Computed values

According to HSE06, triclinic Cu1 H3 Na1 (P$\bar{1}$, No. 2) has a calculated least direct gap of 2.78 eV and a calculated band gap with spin-orbit coupling of 2.49 eV.

According to r2SCAN, monoclinic KSm(SO$_{4}$)$_{2}$·H$_{2}$O (P2$_{1}$/c, No. 14) has an electron mass (at 8° from a) of 0.60 m_e, an electron mass (along b) of 0.62 m_e and an electron mass (at 8° from the normal to the ab plane) of 0.68 m_e.

According to r2SCAN, orthorhombic Ir1 Pd5 Sc6 (Cmmm, No. 65) has a shear modulus of 41.9 GPa, a Young's modulus of 113 GPa, a Poisson ratio of 0.35, a density of 7.80 g/cm³, a hydrostatic bulk modulus of 129 GPa and a universal anisotropy index of 0.20.

At the r2SCAN level, monoclinic C3 Cl3 Cs1 O3 Os1 (P2$_{1}$/c, No. 14) shows a distance to the next valence band of 0.00 eV.

According to r2SCAN, orthorhombic Ca4 Cu5 O10 (Cmme, No. 67) has a mean Bader basin volume (Ca) of 11.5 Å³, a mean Bader basin volume (Cu) of 10.8 Å³ and a mean Bader basin volume (O) of 13.2 Å³.

According to r2SCAN, rhombohedral C1 Cd2 Sc2 (R$\bar{3}$m, No. 166) has a mean Bader charge (Sc) of 1.59 e, a mean Bader charge (Cd) of -0.45 e and a mean Bader charge (C) of -2.26 e.

According to r2SCAN, K3Sr2OsO6 (C2/m) has a nearest neighbours (Os–O) of 2.02 Å, a nearest neighbours (Sr–O) of 2.49 Å and a nearest neighbours (K–O) of 2.64 Å.

At the r2SCAN level, CuIn8 (I4/mmm) shows a mean Bader charge (Cu) of -0.18 e and a mean Bader charge (In) of 0.02 e.

At the r2SCAN level, tetragonal Hf1 In5 Mn1 (P4/mmm, No. 123) shows a net magnetic moment of 0.00 μB/atom.

According to r2SCAN+rVV10, rhombohedral Cs4 La3 Se8 U1 (R$\bar{3}$m, No. 166) has a net magnetic moment of 0.00 μB/atom.

According to r2SCAN, orthorhombic La1 Sb2 Zn2 (Cmcm, No. 63) has an electrons per atom (filled shells, Sb 5s) of 1.6, a band centre from the Fermi level (filled shells, Sb 5s) of -9.49 eV, an electrons per atom (filled shells, Sb 5p) of 3.7 and a band centre from the Fermi level (filled shells, Sb 5p) of -2.92 eV.

According to r2SCAN+rVV10 shifted to the HSE06 gap, monoclinic Pu1 S3 Tl2 (P2$_{1}$/m, No. 11) has a refractive index at long wavelengths of 3.03, an electronic permittivity of 9.16, a refractive index at 589 nm of 3.24, a birefringence at long wavelengths of 0.276, a birefringence at 589 nm of 0.752 and an onset of direct absorption at 1 per μm of 1.09 eV.